Simulation summary

According to ωB97M-V//ωB97X-D3(BJ), gaseous Sn(acac) (name: (acetylacetonato)tin) (remark: not checked against measurements) has a vertical IE of 5.79 eV, an adiabatic ionisation energy of 5.60 eV and an EA_v of 0.01 eV.
According to RPBE, NH on unpassivated NiAl(110) (associative (non-dissociative) adsorption at 1.08 nm⁻²) (remark: the same calculation in r2SCAN+rVV10 missed its lab check) has an E_ad (negative values indicate attraction to the surface) of -4.29 eV.
At the r2SCAN ΔSCF level, B_Si–N_O in sinoite (Si2N2O) (charge +2, atom: B with 3 N at 1.38 to 1.48 Å, part of the defect) (remark: such values missed their lab check, which had only other elements; the ground state's spin is unsure) shows a B 1s BE shift due to initial-state effects, relative to the B-on-Si defect at q = -1 of 1.81 eV.
At the HSE06 ΔSCF on r2SCAN+rVV10 geometries level, a Si atom (in Cl5Si2; bonded to 3 Cl and Si) of reacted Si2Cl6 (split into Cl5Si2 (on Al and O) and Cl (on Al)) on Al2O3(0001) (α phase, clean surface) (adsorbate coverage of 0.73 per nm²) (remark: not checked against measurements; other products may be lower) shows a Si 2p3/2 core-level shift (CLS) from the line of Si with bonds to 3 Cl and to Si in gas-phase Si2Cl6 of -1.77 eV.
At the optB88-vdW//r2SCAN+rVV10 level, the reaction MoO2Br2 → MoOBr2* + O* on clean Mo(110) surface (1.12 nm² supercell) (remark: not checked against measurements) shows an energy change of reaction from isolated reactants to adsorbed products of -5.39 eV.
At the transition-state theory on optB88-vdW//r2SCAN+rVV10 level, the reaction HfCp(NMe2)3 → C11H22HfN3* + H* (by C-H scission; HfCp(NMe2)3 = (cyclopentadienyl)tris(dimethylamido)hafnium) at a full inhibitor layer of N,N-dimethylaniline (bound by PhNMe2 → C8H10N* + ½ H2; 1.9 per nm²) on clean Ru(0001) surface (lateral cell area 1.57 nm², under 10 Pa of gas) (remark: not checked against measurements; a product has no bond to the surface, and might desorb; assumes that the H is carried off; with estimated vibrations) shows a log10 of net reaction events per site per second at 150 °C, disregarding competing reactions of -12.0, a log10 of net reaction events per site per second at 250 °C, disregarding competing reactions of -11.0 and a log10 of net reaction events per site per second at 350 °C, disregarding competing reactions of -10.4.
At the r2SCAN level, Ag on Au's site next to a vacancy of Au in Au in Fm-3m (in the lowest form on its migration path) (remark: a rival form or path lies close; the same calculation in PBEsol missed its lab check) shows a minimum principal component of the elastic dipole tensor (positive = expansive) of -7.9 eV, a second-largest principal component of the elastic dipole tensor (positive if the defect expands the lattice) of -7.9 eV and a largest principal value of the elastic dipole tensor (positive for lattice expansion) of -7.8 eV.
At the HISS level, the point defect H_i in 2H-AlN (N↑ − N↓ equivalent to 0 μB at q = +1 and 1 μB at q = 0, higher-lying local minimum at q = 0) (remark: one charge is never the lowest (negative U); such values missed their lab check) shows a vertical photoionisation energy for electron release from charge state 0 of 2.93 eV and a vertical luminescence energy for valence-band hole capture, initial defect charge 0 of 3.69 eV.
According to B3LYP-D4/C-PCM, transition state 2 for aqueous-phase rupture of the Ge–O bond by H₂O with NH3 assistance in a Ge(OH)3-OGe(OH)3 cluster representing GeO2 (3 further explicit waters, etchant at 1 mol/L, associative path; at this point: Ge-O breaks) has a length of the Ge–O bond to the leaving group of 2.524 Å and a magnitude of the imaginary wavenumber of 84 cm⁻¹.
At the RPBE//rev-vdW-DF2 level, SiClI2 adsorbate on NbSi2(10-12), Si-terminated (remark: the same calculation in rev-vdW-DF2 missed its lab check) shows a formation energy referenced to gas-phase HCl, SiH4, HI and H2 of -2.20 eV.
At the optB88-vdW//r2SCAN+rVV10 level, the reaction O-[C5H13O2Si]* + Hf(NMe2)4 → O-Hf(NMe2)3* + [C5H13O2Si]NMe2 (Hf(NMe2)4 = tetrakis(dimethylamido)hafnium) at a full inhibitor layer of trimethoxy(propyl)silane (bound by Si(nPr)(OMe)3 + H* → SiC5H13O2* + CH4O; 2.0 per nm²), less one molecule per cell, on amorphous WO3 with 4.1 OH per nm² (a model of tungsten's native oxide) (1.46 nm² cell) (remark: not checked against measurements; from a constrained structure, not a true saddle; one patch of a glass that a learned potential made) shows a transition-state energy relative to the separated reactants of 0.07 eV and an activation energy from the adsorbed state of 1.48 eV.
At the r2SCAN level, the point defect N_O in α-quartz GeO2 in P3_121, #152 (global-minimum configuration found for each charge state) (remark: the supercell may bias an open shell's anisotropy; not checked against measurements) shows a strain derivative of the formation energy in charge state 0 under tensile biaxial strain in the (001) plane of -8 meV/%, a strain derivative of the defect formation energy for uniaxial stress along [100] (tensile strain positive), charge state 0, minimum over defect orientations of -17 meV/% and a rate of change of the formation energy with uniaxial-stress tensile strain along [100], q = 0, highest value over orientations of 5 meV/%.
According to RPBE-D3//r2SCAN+rVV10, the PH3/Si0.5Ge0.5(100) adsorption system, clean p(2×2) substrate with buckled dimers (associative (non-dissociative) adsorption at 0.82 nm⁻²) (remark: the same calculation in r2SCAN+rVV10 missed its lab check; one random arrangement of the alloy) has an E_ad (negative values indicate attraction to the surface) of -1.00 eV.
According to r2SCAN+rVV10 on rescaled rev-vdW-DF2 geometries, Mo in place of one Ir atom 4.4 Å below the Ir(111) surface (remark: the same calculation in rev-vdW-DF2 missed its lab check on pure metals) has a substitution energy of Mo for Ir relative to bulk Mo and bulk Ir of -1.32 eV.
According to LDA, the polar Pca2₁ phase of ZrO2 doped with N on 3.12% of anion sites and compensated by vacancies on 1.56% of O sites ((111)-oriented layer strained +2% along both in-plane axes, Zr32O61N2 cell) (remark: not checked against measurements) has a mean static k value at fixed strain of 26.9, an out-of-plane static relative permittivity of the film, strain-clamped of 26.7, an average high-frequency dielectric constant ε_∞ of 5.59, a static dielectric constant for E ∥ a (long axis), clamped cell of 22.7, a constant-strain static dielectric constant, b-axis component of 28.6 and a static dielectric constant parallel to the polarization axis c at constant strain of 29.5.
According to r2SCAN-D4/SMD//B3LYP-D4, the cleavage of the Ge–Si bond by aqueous OH⁻ in the GeH(GeH3)2-SiH3 cluster model of SiGe (3 extra explicit H2O, [etchant] = 1 M, direct route, no adduct) (remark: this method missed its lab check; the change with temperature is unreliable; ωB97M-V's barriers for Ge and SiGe are far above those from measured etch rates) has a log10 of the reaction rate per bond in 1/s from the Eyring equation at 80 °C with 1 M etchant of -7.2.
According to RPBE//rev-vdW-DF2, the reaction Mo(N(CH3)2)(NH2)* → Mo(HN(CH3)2)(NH)* on Mo/N-terminated β-Mo2N(001) (remark: this method puts whole depositions too far uphill) has a reaction energy at infinite separation of the adsorbed species of 0.62 eV.
According to DD-PBE0, F on O's site in amorphous InGaZnO4 of low density (5.24 g/cm³) (at an O site originally bonded to Ga at 1.83 Å, Zn at 1.98 Å, In at 2.05 Å, Fermi level at the conduction band minimum, against ½F2 and ½O2) (remark: a learned potential made the glass; not checked against measurements; one site in one model; includes a lasting rearrangement of the glass) has a defect formation energy, q = -1 of -0.83 eV.
According to ωB97M-V//ωB97X-D3(BJ), the gas-phase dissociation aniline⁺ → C6H6N⁺ (SMILES [NH]c1ccccc1) + H (remark: not checked against measurements) has a dissociation energy (T = 0 K) of 4.27 eV.
At the LAK + Boltzmann transport with a constant mean free path level, CoW2B2 in Immm, #71 (r2SCAN-optimized geometry with lattice parameters a < b < c) (remark: the same calculation in r2SCAN missed its lab check; the mean Hall coefficient's sign depends on the scattering that is assumed) shows a 295 K ordinary Hall coeff. (low field, B along a, − for electrons, + for holes) of 0.482 ×10⁻¹⁰ m³/C, a normal Hall coefficient at 295 K (low field along b, negative for n-type conduction) of -0.647 ×10⁻¹⁰ m³/C, a normal Hall coefficient at 295 K in a weak magnetic field parallel to c (negative for n-type conduction) of 1.67 ×10⁻¹⁰ m³/C and an orientationally averaged weak-field ordinary Hall coefficient at 295 K of 0.501 ×10⁻¹⁰ m³/C.
At the r2SCAN-D4//PBE0-D3(BJ) level, the gas-phase reaction Ge(nPr)Cl3 → GeCl3 + nPr shows a bond dissociation enthalpy (BDE) at 298 K of 289.7 kJ mol⁻¹.
At the ωB97M-V//ωB97X-D3(BJ) level, gaseous HfCl(OH)3 (name: chlorotrihydroxohafnium) shows an E(cation//cation) − E(cation//neutral) of -0.62 eV.
At the HSE06-D3(BJ)//r2SCAN+rVV10 level, the reaction O-[C4H12NSi]* + RuCp2 → O-Ru(C5H5)* + [C4H12NSi]C5H5 (RuCp2 = bis(cyclopentadienyl)ruthenium) at a full inhibitor layer of bis(dimethylamino)dimethylsilane (bound by SiMe2(NMe2)2 + H* → SiC4H12N* + C2H7N; 2.1 per nm²), less one molecule per cell, on a-SiO2 (4.1 OH/nm²) (1.45 nm² supercell) (remark: not checked against measurements; one patch of a glass that a learned potential made; the reference layer relaxed to a lower form; the slab has a lower form) shows an energy change of reaction from isolated reactants to adsorbed products of 2.61 eV and a ΔE_rxn (separated reactants → separated products) of 3.70 eV.
According to PBE0-D3(BJ)//ωB97X-D3(BJ), the gas-phase electron–MoI3 collision process yielding the MoI2⁺ fragment ion, a neutral I atom and 2 free electrons (remark: not checked against measurements; includes a large, rough spin-orbit shift) has a thermodynamic energy threshold E_thr at 0 K of 10.73 eV.